transition state for the gas-phase protolysis reaction WH2(CH3)4 + H2 → WH3(CH3)3 + CH4, on the singlet potential energy surface
functional: ωB97X-D3(BJ)
W-C distance (breaking bond): 2.35 Å
W-C Mayer bond order (breaking bond): 0.71
H-H distance (breaking bond): 0.99 Å
H-H Mayer bond order (breaking bond): 0.37
W-H distance (forming bond): 1.82 Å
W-H Mayer bond order (forming bond): 0.54